{"compound": "Bi4O4Cl3Br", "space_group": "Amm2", "system": "+3% (001) biaxial strain", "method": "PBE+D3(BJ)", "longest Cl bond length in the first coordination shell [angstrom]": 4.033, "relative change in the (001) interplanar spacing [%]": -4.359}
{"compound": "ZrGe2", "space_group": "Fddd", "system": "on the lattice of TiGe2", "method": "DFT-PBEsol", "D(E) averaged from about 0.2 eV below to about 0.2 eV above EF [states/eV per atom]": 0.292}
{"compound": "manganese(II) telluride (MnTe)", "space_group": "Cmcm", "system": "-1% uniaxial deformation along [010]", "experiment": "unstrained MnTe (P63/mmc): band gap 1.3 eV (approximate)", "method": "DFT-PBEsol", "computed energy gap [eV]": 0.00}
{"compound": "RuNiAl3", "space_group": "I4mm", "method": "PET-OMat-S (machine-learned potential)", "B0 [GPa]": 158}